DFT results

- pristine α-Al2O3(0001), surface Al atom (bonded to 3 O, and to I of the adsorbate; 0.4 Å above the adsorbate-free surface's top heavy atom; one of 3 alike) beside reacted TiI4 (split into I3Ti (on Al and O) and I (on Al)), adsorption density 0.73 nm⁻²: HSE06 ΔSCF on r²SCAN+rVV10 geometries (remark: its lab check passed, but had no case like this; its calibration, in a metal, may not carry over; other products may be lower) binding energy E_b of the aluminum 2p3/2 level with respect to the vacuum level of the surface without adsorbates (calibrated to one measured line) 78.97 eV
- N on O's site in amorphous In-Ga-Zn oxide (In:Ga:Zn = 10:1:1), at an O site originally bonded to In at 2.07 Å, In at 2.10 Å, In at 2.16 Å, Fermi level at the conduction band minimum, against ½N2 and ½O2: r2SCAN (remark: a learned potential made the glass; not checked against measurements, and a related check on crystals missed; a single hole may be bound too weakly; one site in one model) charged-state formation energy (q = 0) 4.46 eV
- a-In–Ga–Zn–O with cation ratio In:Ga:Zn = 1:3:2, Ga atom (bonded to 4 O; 3.97 Å from the defect) at interstitial H (charge +1; as a hydroxyl; nearest metals Zn at 2.4 Å, Zn at 2.5 Å, In at 2.6 Å, Zn at 2.7 Å and Zn at 3.0 Å): r2SCAN (remark: such values missed their lab check; a learned potential made the glass; the sign means little, as η is near 1) nuclear quadrupole coupling constant C_Q of ⁷¹Ga -17.4 MHz, asymmetry η_Q of the quadrupole coupling tensor 0.97
- gas-phase reaction AlH2(CH3O) → AlH3 + HCHO: r²SCAN-D4//PBE0-D3(BJ) (remark: the same calculation in ωB97M-V missed its lab check) ΔH_r(T = 298 K) 231.8 kJ mol⁻¹
- amorphous InGaZnO4, O atom (bonded to 1 In, 1 Ga and 1 Zn; 3.08 Å from the defect) at an O vacancy holding two H (charge 0; as two H on metals; the missing O was bonded to 2 In, 1 Ga and 1 Zn; nearest metals Ga at 2.1 Å, In at 2.2 Å, Zn at 2.3 Å, In at 2.5 Å and Zn at 3.2 Å): HSE06 on r²SCAN geometries (remark: such values missed their lab check; a learned potential made the glass) electric quadrupole coupling constant C_Q of the O-17 nucleus 6.14 MHz
- CH2CHCHC adsorbed on Ru/Si-terminated CsCl-type RuSi(110): rev-vdW-DF2 (remark: this method missed its lab check) E_form using CH4 gas and H2 gas as references 4.42 eV
- Si0.5Ge0.5(100)-(2×1), with one H on each dimer atom, reaction Si-H* + GaMe3 → Si-GaMe2* + CH4 (ligand exchange on a hydrogen-ended surface), 1.22 nm² cell: ωB97M-V//r²SCAN+rVV10 with a CCSD(T) cluster correction (remark: not checked against measurements; one random arrangement of the alloy) reactant adsorption energy (negative if bound) -0.55 eV, energy of reaction between isolated reactants and isolated products -0.93 eV, reaction energy to the adsorbed product state, referenced to the separated reactants, before desorption -1.13 eV, ΔE_des of the gaseous product 0.20 eV
- the reaction cyclo[CH2CH2CH2CHCH]* → cyclo[CH2CH2CHCHCH]* + H* on Cu(111): RPBE//rev-vdW-DF2 (remark: the reactant is unbound in this method, so this means little) activation energy from the adsorbed reactant 1.43 eV
- arsenic selenide in #12, Si_i center, Δμ_i = 0 for all elements, relative to the elemental phases: r²SCAN+rVV10 with HSE06 band edges (remark: a lower state may be missing; not checked against measurements) defect formation energy at mid-gap 0.42 eV, equilibrium charge state for a mid-gap Fermi level 2 e
- the gas-phase dissociation C2H5Cl → C2H5 + Cl, parent molecule: chloroethane: ωB97M-V//ωB97X-D3(BJ) (remark: not checked against measurements) BDE(0 K) 3.61 eV
- gas-phase reaction Mo(O)H4 → Mo(O)H3 + H: a collision-limit estimate on CCSD(T)//PBE0-D3(BJ) (remark: not checked against measurements; a structure keeps a stray imaginary mode) upper-limit estimate of log10(k_∞ / s⁻¹) at T = 200 °C -11.6, upper-limit estimate of log10(k_∞ / s⁻¹) at T = 300 °C -6.5, upper-limit estimate of log10(k_∞ / s⁻¹) at T = 400 °C -3.0
- first transition state in the aqueous oxidation of the Si-Sb bond of SiH2(OH)-SbH2 (a cluster model of antimony-doped silicon) by H2O2, 3 further explicit waters, etchant at 1 mol/L, multistep oxidation; at this point: Si-O forms and H transfer: B3LYP-D4/C-PCM Si-Sb bond distance (bond to the leaving group) 2.637 Å, magnitude of the imaginary vibrational frequency 278 cm^-1, internuclear distance of the nascent Si–O bond 2.030 Å, angle between the forming bond and the leaving-group bond 83 deg
- an O vacancy near the interface of Al2O3 on Al0.25Ga0.75N(0001), 1.7 Å into the amorphous Al2O3 from interface 2, the N face, (000-1), of Al0.25Ga0.75N against Al2O3, at a site bonded to 3 Al, Fermi level at the VBM of Al0.25Ga0.75N, against O2 molecules: HSE06 (remark: one site in one model; the defect moves or rebonds away from this site; not checked against measurements) ΔH_f (q = 0) 6.31 eV
- In-Zn-O in the amorphous phase (In:Zn at. ratio 1:3), O atom (bonded to 2 In and 2 Zn; 3.19 Å from the defect) at an O vacancy holding one H (charge +1; as H on metal; the missing O was bonded to 2 In and 1 Zn; nearest metals Zn at 1.8 Å, In at 2.1 Å, Zn at 2.7 Å, In at 2.7 Å and Zn at 2.9 Å): r2SCAN (remark: such values missed their lab check; a learned potential made the glass; includes a lasting rearrangement of the glass; the sign means little, as η is near 1) electric quadrupole coupling constant C_Q of the O-17 nucleus 1.71 MHz, asymmetry η_Q of the quadrupole coupling tensor 0.94
- the gas-phase dissociative electron attachment e⁻ + MoOF → MoO⁻ + F: r²SCAN-D4//ωB97X-D3(BJ) (remark: not checked against measurements; a ground state's spin is unsure) thermochemical threshold at 0 K 5.12 eV
- tantalum monocarbide in #225, V_C–O complex, O at a site neighboring 6 Ta: PBEsol on rescaled r²SCAN geometries (remark: not checked against measurements) interstitial O–vacancy binding energy without zero-point correction (positive = attractive) 4.86 eV, E_b(O–vacancy) for interstitial O (positive = bound, incl. r²SCAN ZPE) 4.93 eV
- methylated amorphous SiO2 (a model of SiOCH), with 2.8 Si-CH3 and 1.4 OH per nm², reaction O-H* + hexyne → O-(hexyne·H)* (hexyne = 3-hexyne), 1.45 nm² cell, gas at 10 Pa: transition-state theory on optB88-vdW//r²SCAN+rVV10 (remark: r2SCAN+rVV10 missed its lab check on sticking probabilities; one patch of a glass that a learned potential made; the slab may have a lower form) Arrhenius activation energy for reaction from the adsorbed state (250 °C) 1.78 eV, log10 of the surface reaction rate constant relative to the adsorbed state, k in s⁻¹, T = 250 °C -5.6, log10(k_rev/s⁻¹) at 250 °C -11.0, log10 of the reactive sticking probability at 250 °C -14.2
- trimolybdenum silicide in #223, Si_i center: r2SCAN (remark: not checked against measurements; its lowest form is Si on Mo's site plus Mo interstitial) E_f,eff (300 °C, stoichiometric composition) 6.46 eV, binding energy E_b (energy cost of separating the pair) for Si on Mo's site and Mo interstitial 3.35 eV
- gas-phase dissociation CoCl2(NMe3)⁻ → CoCl(NMe3) + Cl⁻: ωB97M-V//ωB97X-D3(BJ) (remark: not checked against measurements) ΔE_diss(0 K) 1.64 eV
- MoO3/Mo(111): RPBE//rev-vdW-DF2 (remark: the same calculation in rev-vdW-DF2 missed its lab check) surface binding energy of the adsorbate, E_b (negative if bound) -6.56 eV, E_form (ref. Mo(s), H2O(g), H2(g)) -4.02 eV
- H/Si(001)-(2×1), H-covered everywhere but the reaction site, reaction BCl3(g) → BCl2* + Cl* (dissociative adsorption) at the two atoms of one dimer (bare Si and bare Si), 2.36 nm² slab cell: rev-vdW-DF2//r²SCAN+rVV10 (remark: not checked against measurements) energy of reaction, from isolated reactants to product -2.30 eV
- Ru(C2H4)F4/Ru(0001): rev-vdW-DF2 (remark: some starts fell apart, so it may be short-lived) net atoms-in-molecules (AIM) charge of the adsorbate -1.25 e, ΔWF on adsorption, 1.02 nm² per adsorbate -0.34 eV, highest harmonic vibrational frequency of the adsorbate 3137 cm^-1
- hydroxylated monoclinic HfO2(-111), with 2.3 terminal OH and 2.3 bridging OH per nm², O atom (in C9H24HfN3O3; bonded to O and C, and to Hf of the surface) of the adsorbed product of the step O-Hf(NEtMe)3* + O3 → O-Hf(NEtMe)2(NMeCHMe-OOOH)* (earlier: Hf(NEtMe)4 binds at O-H and loses NEtMe as HNEtMe), coverage 0.76 per nm²: r²SCAN ΔSCF on r²SCAN+rVV10 geometries (remark: its lab check passed, but had no case like this; the product may have lower forms; less sure, as electrons probably drifted into a level that the hole pulls down) binding energy E_b of the oxygen 1s level with respect to the vacuum level of the surface without adsorbates (calibrated to one measured line) 538.25 eV, E_B(O 1s) − E_B(substrate O 1s) 3.05 eV, final-state contribution to the O 1s core-level shift relative to the substrate peak 0.13 eV
- Zn(C2H5)Cl* → Zn(C2H5)* + Cl* on Ir(111): rev-vdW-DF2 (remark: this method missed its lab check) apparent activation energy relative to the gas-phase reactant -1.56 eV
- hydrogenated amorphous SiCN with 21 atomic percent hydrogen (simulated as Si46N32C26H28), one NO molecule, at the bottleneck of a single glass model, ring made of 9 Si, 4 C and 5 N, centered 1.43 Å from the nearest atom of the undeformed glass, closest gas–glass pair N–H at 1.84 Å: rev-vdW-DF2 on r²SCAN+rVV10 geometries (remark: not checked against measurements; the glass is a bond-switching model; the search can miss sites where the gas takes an electron or reacts; for the intact gas, which may also react with the glass) activation energy of permeability (peak of the lowest-barrier path across the glass, gas-phase reference) 1.98 eV, diffusion activation energy E_D (maximum along the most favourable pathway through the glass, measured from the most stable site) 2.06 eV
- nitrided SiO2 on the polar faces of 4H-SiC, O atom (bonded to 2 Si at 1.62 to 1.63 Å with an angle of 124°; 0.9 Å into the amorphous SiO2 from the interface at the Si face (0001) of 4H-SiC) in a stack: PBEsol ΔSCF on HSE06 geometries (remark: atoms' shifts narrowly missed their lab check; one small model of the interface) O 1s XPS peak shift towards higher binding energy from the average position inside the amorphous SiO2 -0.81 eV, initial-state contribution to the O 1s core-level shift relative to the mean line inside the amorphous SiO2 -0.08 eV, O 1s binding-energy shift due to final-state effects (reference: average line inside the amorphous SiO2 film) -0.73 eV
- 6-cation-layer rutile (P42/mnm) TiO2(101) slab in vacuum, before adsorption: one-shot HSE06 on r²SCAN+rVV10 orbitals and geometries (remark: not checked against measurements; the k-mesh can miss a band edge) average ionization potential of the two surfaces 7.67 eV
- a-In–Ga–Zn–O with cation ratio In:Ga:Zn = 5:1:6, In atom (bonded to 6 O; 2.97 Å from the defect) at an O vacancy holding two H (charge +2; as one H on metal and a hydroxyl; the missing O was bonded to 3 In; nearest metals In at 2.0 Å, In at 2.3 Å, In at 2.6 Å, In at 2.9 Å and In at 3.3 Å): LAK on r²SCAN geometries (remark: such values missed their lab check, which had only other elements; a learned potential made the glass) ¹¹⁵In NQCC (C_Q) 132 MHz
- sinoite (disilicon dinitride oxide), Al_Si-H_i, charge +1, spin 1/2, about C1 symmetry, nucleus: N with 2 Si at 1.77 Å and 1 Al at 1.88 Å, with the most spin: DD-PBE0 on HSE06 geometries a_iso(¹⁴N) 25.8 MHz, ¹⁴N anisotropic hyperfine constant b (A∥ = a + 2b) 37.9 MHz, ¹⁴N nuclear quadrupole coupling constant 4.95 MHz, local spin population from Voronoi analysis 0.808 electrons
- the gas-phase dissociative ionization e⁻ + WF5 → WF4 + F⁺ + 2 e⁻: CCSD(T)//ωB97X-D3(BJ) (remark: not checked against measurements) thermochemical threshold at 0 K 21.87 eV
- gas-phase reaction AuMe(CNMe) → AuMe + CNMe, CNMe: methyl isocyanide: a collision-limit estimate on ωB97M(2)//PBE0-D3(BJ) (remark: not checked against measurements) upper-limit estimate of log10(k_∞ / s⁻¹) at T = 200 °C -2.2, upper-limit estimate of log10(k_∞ / s⁻¹) at T = 300 °C 1.2, upper-limit estimate of log10(k_∞ / s⁻¹) at T = 400 °C 3.6
- 4H-silicon carbide, Y_Si center, ground-state structure at each charge state q: DD-r²SCAN (remark: not checked against measurements) lowest principal elastic dipole moment at charge 0 (positive sign: defect expands the lattice) 15.8 eV, second-largest principal component of the elastic dipole tensor for charge state 0 (positive if the defect expands the lattice) 22.1 eV, largest principal value of the elastic dipole tensor in charge state 0 (positive for lattice expansion) 24.1 eV